| formula | symmetry | theory | theoretical band gap [eV] |
|---|---|---|---|
| trigonal Ga₄In₂P₃Sb₃ | P3m1, trigonal | PBEsol | 0.00 |